Calculated properties

O$_{28}$OsSi$_{7}$Y$_{8}$ in Cm, No. 8 by r2SCAN0 -> cell volume per atom 13.0 A^3/atom